Simulation summary

| Compound | Case | Method | Remark | Segregation energy (segregated site minus most favorable site in bulk CuAl2) [eV] |
|---|---|---|---|---|
| interstitial oxygen impurity at the 31° asymmetrical (-5 -3 4)/(-3 2 1) boundary in CuAl2 (θ phase) | site ranked 63 of 88 by stability with a machine-learned interatomic potential (1 = most stable), 0.91 solute atoms/nm² | r2SCAN meta-GGA | not checked against measurements | 1.30 |